DFT results

* isolated system of one neutral silicon atom and one neutral molybdenum atom, lowest electronic state found, spin-unrestricted: scalar-relativistic r2SCAN (remark: spin-contaminated, so the true ground state's may differ) net number of unpaired spins at a separation of 2 Å 4, net number of unpaired spins at a separation of 2.2 Å 4
* an isolated pair of neutral Mo and Te atoms, lowest electronic state found, spin-unrestricted: scalar-relativistic LDA (remark: unlike r2SCAN's) net number of unpaired spins at a separation of 1.1 Å 0.00, net number of unpaired spins at a separation of 1.5 Å 2, net number of unpaired spins at a separation of 1.6 Å 2, net number of unpaired spins at a separation of 1.8 Å 2, net number of unpaired spins at a separation of 2 Å 2
* isolated system of one neutral calcium atom and one neutral xenon atom, lowest electronic state found, spin-unrestricted: scalar-relativistic CCSD(T) (remark: unlike r2SCAN's) net number of unpaired spins at a separation of 1.2 Å 2, net number of unpaired spins at a separation of 1.3 Å 2
* isolated system of one neutral hydrogen atom and one neutral barium atom, lowest electronic state found, spin-unrestricted: scalar-relativistic Hartree-Fock (remark: unlike r2SCAN's) net number of unpaired spins at a separation of 0.1 Å 3
* an isolated pair of neutral Cu and Ag atoms, lowest electronic state found, spin-unrestricted: scalar-relativistic r2SCAN net number of unpaired spins at a separation of 0.8 Å 0.00, net number of unpaired spins at a separation of 0.9 Å 0.00, net number of unpaired spins at a separation of 1 Å 2, net number of unpaired spins at a separation of 1.1 Å 0.00, net number of unpaired spins at a separation of 1.2 Å 0.00, net number of unpaired spins at a separation of 1.3 Å 0.00
* an isolated pair of neutral Te and Re atoms, lowest electronic state found, spin-unrestricted: scalar-relativistic LDA (remark: unlike r2SCAN's) net number of unpaired spins at a separation of 0.5 Å 3, net number of unpaired spins at a separation of 2 Å 3, net number of unpaired spins at a separation of 2.2 Å 3
* isolated system of one neutral strontium atom and one neutral xenon atom, lowest electronic state found, spin-unrestricted: scalar-relativistic r2SCAN net number of unpaired spins at a separation of 1.6 Å 0.00, net number of unpaired spins at a separation of 1.8 Å 0.00, net number of unpaired spins at a separation of 2 Å 0.00, net number of unpaired spins at a separation of 2.2 Å 0.00, net number of unpaired spins at a separation of 2.4 Å 0.00, net number of unpaired spins at a separation of 2.6 Å 0.00
* an isolated pair of neutral Mg and Sr atoms, lowest electronic state found, spin-unrestricted: scalar-relativistic MP2 (remark: unlike r2SCAN's) net number of unpaired spins at a separation of 0.7 Å 2, net number of unpaired spins at a separation of 0.8 Å 2, net number of unpaired spins at a separation of 0.9 Å 2, net number of unpaired spins at a separation of 1 Å 2, net number of unpaired spins at a separation of 2.6 Å 0.00, net number of unpaired spins at a separation of 2.8 Å 0.00
* isolated system of one neutral tin atom and one neutral tungsten atom, lowest electronic state found, spin-unrestricted: scalar-relativistic CCSD(T) (remark: unlike r2SCAN's) net number of unpaired spins at a separation of 1.2 Å 0.00, net number of unpaired spins at a separation of 1.6 Å 2, net number of unpaired spins at a separation of 2.2 Å 2
* an isolated pair of neutral Pb and Bi atoms, lowest electronic state found, spin-unrestricted: scalar-relativistic ωB97M-V (remark: unlike r2SCAN's) net number of unpaired spins at a separation of 0.9 Å 3
* isolated system of one neutral vanadium atom and one neutral lead atom, lowest electronic state found, spin-unrestricted: scalar-relativistic r2SCAN (remark: spin-contaminated, so the true ground state's may differ) net number of unpaired spins at a separation of 1.2 Å 1, net number of unpaired spins at a separation of 1.3 Å 3, net number of unpaired spins at a separation of 1.4 Å 3, net number of unpaired spins at a separation of 1.5 Å 3, net number of unpaired spins at a separation of 1.6 Å 3, net number of unpaired spins at a separation of 1.8 Å 3
* isolated system of one neutral krypton atom and one neutral osmium atom, lowest electronic state found, spin-unrestricted: scalar-relativistic r2SCAN net number of unpaired spins at a separation of 0.8 Å 0.00, net number of unpaired spins at a separation of 0.9 Å 0.00, net number of unpaired spins at a separation of 1 Å 2, net number of unpaired spins at a separation of 1.1 Å 2, net number of unpaired spins at a separation of 1.2 Å 2, net number of unpaired spins at a separation of 1.3 Å 2
* Sc + Sc system (two neutral atoms in free space), lowest electronic state found, spin-unrestricted: scalar-relativistic LDA (remark: unlike r2SCAN's) net number of unpaired spins at a separation of 0.9 Å 2, net number of unpaired spins at a separation of 1.4 Å 0.00, net number of unpaired spins at a separation of 1.5 Å 0.00, net number of unpaired spins at a separation of 1.6 Å 0.00, net number of unpaired spins at a separation of 2 Å 0.00, net number of unpaired spins at a separation of 2.2 Å 2
* isolated system of one neutral carbon atom and one neutral thallium atom, lowest electronic state found, spin-unrestricted: scalar-relativistic r2SCAN net number of unpaired spins at a separation of 0.2 Å 1, net number of unpaired spins at a separation of 0.25 Å 1, net number of unpaired spins at a separation of 0.3 Å 1, net number of unpaired spins at a separation of 0.35 Å 1, net number of unpaired spins at a separation of 0.4 Å 1, net number of unpaired spins at a separation of 0.45 Å 1
* isolated system of one neutral nitrogen atom and one neutral rhenium atom, lowest electronic state found, spin-unrestricted: scalar-relativistic LDA (remark: unlike r2SCAN's) net number of unpaired spins at a separation of 1.3 Å 2, net number of unpaired spins at a separation of 1.4 Å 2, net number of unpaired spins at a separation of 1.5 Å 2
* isolated system of one neutral cadmium atom and one neutral tantalum atom, lowest electronic state found, spin-unrestricted: scalar-relativistic PBE0 (remark: unlike r2SCAN's) net number of unpaired spins at a separation of 0.4 Å 3, net number of unpaired spins at a separation of 2.8 Å 3
* isolated system of one neutral gallium atom and one neutral tungsten atom, lowest electronic state found, spin-unrestricted: scalar-relativistic Hartree-Fock (remark: unlike r2SCAN's) net number of unpaired spins at a separation of 1.6 Å 5, net number of unpaired spins at a separation of 2.2 Å 7, net number of unpaired spins at a separation of 2.4 Å 7
* an isolated pair of neutral Mg and Tl atoms, lowest electronic state found, spin-unrestricted: scalar-relativistic PBE0 (remark: unlike r2SCAN's) net number of unpaired spins at a separation of 1.8 Å 1
* an isolated pair of neutral Lu and Bi atoms, lowest electronic state found, spin-unrestricted: scalar-relativistic ωB97M-V (remark: unlike r2SCAN's) net number of unpaired spins at a separation of 1.4 Å 0.00
* isolated system of one neutral vanadium atom and one neutral cesium atom, lowest electronic state found, spin-unrestricted: scalar-relativistic CCSD(T) (remark: less sure, as one determinant describes the pair poorly; unlike r2SCAN's) net number of unpaired spins at a separation of 2.2 Å 4, net number of unpaired spins at a separation of 2.4 Å 4, net number of unpaired spins at a separation of 2.6 Å 4, net number of unpaired spins at a separation of 2.8 Å 4
* isolated system of one neutral scandium atom and one neutral tantalum atom, lowest electronic state found, spin-unrestricted: scalar-relativistic MP2 (remark: unlike r2SCAN's) net number of unpaired spins at a separation of 1.3 Å 2, net number of unpaired spins at a separation of 1.4 Å 2, net number of unpaired spins at a separation of 1.5 Å 2, net number of unpaired spins at a separation of 1.8 Å 0.00, net number of unpaired spins at a separation of 2.2 Å 6
* isolated system of one neutral yttrium atom and one neutral xenon atom, lowest electronic state found, spin-unrestricted: scalar-relativistic ωB97M-V (remark: unlike r2SCAN's) net number of unpaired spins at a separation of 1.5 Å 1
* an isolated pair of neutral He and Ru atoms, lowest electronic state found, spin-unrestricted: scalar-relativistic PBE0 (remark: unlike r2SCAN's) net number of unpaired spins at a separation of 0.125 Å 0.00, net number of unpaired spins at a separation of 0.15 Å 0.00
* an isolated pair of neutral B and Nb atoms, lowest electronic state found, spin-unrestricted: scalar-relativistic CCSD(T) (remark: unlike r2SCAN's) net number of unpaired spins at a separation of 1.5 Å 0.00, net number of unpaired spins at a separation of 1.6 Å 0.00